RuIn2I8 (space group #12), Ru-99 Mossbauer data by r2SCAN+rVV10 → Ru IS vs. Ru metal -0.85 mm/s, quadrupole coupling eQV_zz at the Ru site -0.20 mm/s, electric field gradient V_zz at Ru -2.62 ×10²¹ V/m², EFG asymmetry parameter η at the Ru site 0.57
RuCo5Mn6 (space group #71), Ru-99 Mossbauer data by DFT-r2SCAN → Ru IS vs. Ru metal 0.14 mm/s, quadrupole coupling eQV_zz at the Ru site 0.08 mm/s, electric field gradient V_zz at Ru 1.04 ×10²¹ V/m², EFG asymmetry parameter η at the Ru site 0.29
Ru2AcB2 (space group #70), Ru-99 Mossbauer data by DFT-r2SCAN → Ru IS vs. Ru metal -0.02 mm/s, quadrupole coupling eQV_zz at the Ru site 1.04 mm/s, electric field gradient V_zz at Ru 13.4 ×10²¹ V/m², EFG asymmetry parameter η at the Ru site 0.44
Ru2MnV (space group #123), Ru-99 Mossbauer data by DFT-r2SCAN → Ru IS vs. Ru metal -0.02 mm/s, quadrupole coupling eQV_zz at the Ru site -0.19 mm/s, electric field gradient V_zz at Ru -2.46 ×10²¹ V/m², EFG asymmetry parameter η at the Ru site 0.65
RuHf2B2 (space group #127), Ru-99 Mossbauer data by DFT-r2SCAN → Ru IS vs. Ru metal -0.06 mm/s, quadrupole coupling eQV_zz at the Ru site 0.76 mm/s, electric field gradient V_zz at Ru 9.80 ×10²¹ V/m², EFG asymmetry parameter η at the Ru site 0.00
Zr2Nb3Ru (space group P63/mmc), 99Ru Mössbauer spectrum by DFT-r2SCAN → Ru IS vs. Ru metal 0.21 mm/s, quadrupole coupling eQV_zz at the Ru site 0.58 mm/s, electric field gradient V_zz at Ru 7.48 ×10²¹ V/m², EFG asymmetry parameter η at the Ru site 0.00
RuTiC (space group #189), Ru-99 Mossbauer data by DFT-r2SCAN → Ru IS vs. Ru metal -0.23 mm/s, quadrupole coupling eQV_zz at the Ru site 0.26 mm/s, electric field gradient V_zz at Ru 3.37 ×10²¹ V/m², EFG asymmetry parameter η at the Ru site 0.05
RuSe (space group #129), Ru-99 Mossbauer data by r2SCAN+rVV10 → Ru IS vs. Ru metal -0.56 mm/s, quadrupole coupling eQV_zz at the Ru site 0.28 mm/s, electric field gradient V_zz at Ru 3.65 ×10²¹ V/m², EFG asymmetry parameter η at the Ru site 0.00
Ru2Gd5 (space group #15), Ru-99 Mossbauer data by DFT-r2SCAN → Ru IS vs. Ru metal 0.28 mm/s, quadrupole coupling eQV_zz at the Ru site 0.42 mm/s, electric field gradient V_zz at Ru 5.41 ×10²¹ V/m², EFG asymmetry parameter η at the Ru site 0.94
Zr2Ru6C (space group Fm-3m), 99Ru Mössbauer spectrum by DFT-r2SCAN → Ru IS vs. Ru metal -0.08 mm/s, quadrupole coupling eQV_zz at the Ru site -0.46 mm/s, electric field gradient V_zz at Ru -5.90 ×10²¹ V/m², EFG asymmetry parameter η at the Ru site 0.00
GaZn2RuSr (space group #123), Ru-99 Mossbauer data by DFT-r2SCAN → Ru IS vs. Ru metal -0.20 mm/s
CdRuGd4 (space group #216), Ru-99 Mossbauer data by DFT-r2SCAN → Ru IS vs. Ru metal 0.28 mm/s, quadrupole coupling eQV_zz at the Ru site 0.48 mm/s, electric field gradient V_zz at Ru 6.21 ×10²¹ V/m², EFG asymmetry parameter η at the Ru site 0.00
BaRuAs2O8 (space group #147), Ru-99 Mossbauer data by DFT-r2SCAN → Ru IS vs. Ru metal -0.27 mm/s, quadrupole coupling eQV_zz at the Ru site 1.49 mm/s, electric field gradient V_zz at Ru 19.2 ×10²¹ V/m², EFG asymmetry parameter η at the Ru site 0.48
Lu3Ru2Ge3 (space group Cmcm), 99Ru Mössbauer spectrum by DFT-r2SCAN → Ru IS vs. Ru metal -0.37 mm/s, quadrupole coupling eQV_zz at the Ru site -0.47 mm/s, electric field gradient V_zz at Ru -6.06 ×10²¹ V/m², EFG asymmetry parameter η at the Ru site 0.54
Ir2RuZr (space group #123), Ru-99 Mossbauer data by DFT-r2SCAN → Ru IS vs. Ru metal -0.15 mm/s, quadrupole coupling eQV_zz at the Ru site 0.06 mm/s, electric field gradient V_zz at Ru 0.75 ×10²¹ V/m², EFG asymmetry parameter η at the Ru site 0.00
RuCrNb2 (space group #123), Ru-99 Mossbauer data by DFT-r2SCAN → Ru IS vs. Ru metal 0.05 mm/s, quadrupole coupling eQV_zz at the Ru site -0.14 mm/s, electric field gradient V_zz at Ru -1.80 ×10²¹ V/m², EFG asymmetry parameter η at the Ru site 0.00